orthorhombic FeCoP (space group Pnma); r2SCAN meta-GGA; rms displacement at 298 K (P, a): 0.063 Å; rms displacement at 298 K (P, b): 0.060 Å; rms displacement at 298 K (P, c): 0.057 Å
hexagonal BaCuSb (space group P63/mmc); r2SCAN+rVV10; rms displacement at 298 K (Ba, c): 0.100 Å; rms displacement at 298 K (Ba, perpendicular to c): 0.100 Å; rms displacement at 298 K (Cu, c): 0.121 Å; rms displacement at 298 K (Cu, perpendicular to c): 0.102 Å; rms displacement at 298 K (Sb, c): 0.106 Å; rms displacement at 298 K (Sb, perpendicular to c): 0.083 Å
CaHf4(PO4)6 (space group R-3); r2SCAN meta-GGA; rms displacement at 298 K (O, c): 0.118 Å; rms displacement at 298 K (O, perpendicular to c): 0.115 Å
BaAuO2 (space group C2/m); r2SCAN meta-GGA; rms displacement at 298 K (O, a): 0.098 Å; rms displacement at 298 K (O, b): 0.111 Å; rms displacement at 298 K (O, c): 0.118 Å
orthorhombic KNOF2 (space group Pnma); r2SCAN meta-GGA; rms displacement at 298 K (O, a): 0.227 Å; rms displacement at 298 K (O, b): 0.201 Å; rms displacement at 298 K (O, c): 0.177 Å; rms displacement at 298 K (F, a): 0.188 Å; rms displacement at 298 K (F, b): 0.146 Å; rms displacement at 298 K (F, c): 0.195 Å
orthorhombic K2TiF5 (space group Pnma); r2SCAN+U; rms displacement at 298 K (F, a): 0.137 Å; rms displacement at 298 K (F, b): 0.133 Å; rms displacement at 298 K (F, c): 0.147 Å
tetragonal Ti2Pt2GaSb (space group I-42d); r2SCAN meta-GGA; rms displacement at 298 K (Ti, c): 0.066 Å; rms displacement at 298 K (Ti, perpendicular to c): 0.067 Å; rms displacement at 298 K (Pt, c): 0.066 Å; rms displacement at 298 K (Pt, perpendicular to c): 0.065 Å; rms displacement at 298 K (Ga, c): 0.072 Å; rms displacement at 298 K (Ga, perpendicular to c): 0.075 Å
orthorhombic CaNiSi2 (space group Cmcm); r2SCAN meta-GGA; rms displacement at 298 K (Ca, a): 0.078 Å; rms displacement at 298 K (Ca, b): 0.086 Å; rms displacement at 298 K (Ca, c): 0.079 Å; rms displacement at 298 K (Ni, a): 0.080 Å; rms displacement at 298 K (Ni, b): 0.080 Å; rms displacement at 298 K (Ni, c): 0.076 Å
tetragonal Rb2CdCl2F2 (space group I4/mmm); r2SCAN+rVV10; rms displacement at 298 K (F, c): 0.155 Å; rms displacement at 298 K (F, perpendicular to c): 0.135 Å
monoclinic MgFeP4O12 (space group C2/c); r2SCAN+U; rms displacement at 298 K (Mg, a): 0.083 Å; rms displacement at 298 K (Mg, b): 0.076 Å; rms displacement at 298 K (Mg, c): 0.083 Å; rms displacement at 298 K (Fe, a): 0.079 Å; rms displacement at 298 K (Fe, b): 0.080 Å; rms displacement at 298 K (Fe, c): 0.075 Å
BaLa2(Te3O8)(TeO3)2 (space group C2/c); r2SCAN meta-GGA; rms displacement at 298 K (Ba, a): 0.130 Å; rms displacement at 298 K (Ba, b): 0.134 Å; rms displacement at 298 K (Ba, c): 0.082 Å; rms displacement at 298 K (La, a): 0.085 Å; rms displacement at 298 K (La, b): 0.087 Å; rms displacement at 298 K (La, c): 0.080 Å
orthorhombic YNiSn (space group Pnma); r2SCAN meta-GGA; rms displacement at 298 K (Sn, a): 0.087 Å; rms displacement at 298 K (Sn, b): 0.074 Å; rms displacement at 298 K (Sn, c): 0.079 Å
tetragonal AgInSnTe4 (space group I-4); r2SCAN+rVV10; rms displacement at 298 K (Te, c): 0.131 Å; rms displacement at 298 K (Te, perpendicular to c): 0.130 Å
La2O2(SeO4) (space group C2/c); r2SCAN meta-GGA; rms displacement at 298 K (La, a): 0.082 Å; rms displacement at 298 K (La, b): 0.076 Å; rms displacement at 298 K (La, c): 0.072 Å; rms displacement at 298 K (Se, a): 0.080 Å; rms displacement at 298 K (Se, b): 0.075 Å; rms displacement at 298 K (Se, c): 0.076 Å
orthorhombic NaMgH3 (sodium magnesium hydride) (space group Pnma); r2SCAN meta-GGA; rms displacement at 298 K (H, a): 0.170 Å; rms displacement at 298 K (H, b): 0.169 Å; rms displacement at 298 K (H, c): 0.166 Å
tetragonal NiRhAs (space group P4/nmm); r2SCAN meta-GGA; rms displacement at 298 K (Ni, c): 0.078 Å; rms displacement at 298 K (Ni, perpendicular to c): 0.070 Å; rms displacement at 298 K (Rh, c): 0.064 Å; rms displacement at 298 K (Rh, perpendicular to c): 0.081 Å; rms displacement at 298 K (As, c): 0.059 Å; rms displacement at 298 K (As, perpendicular to c): 0.071 Å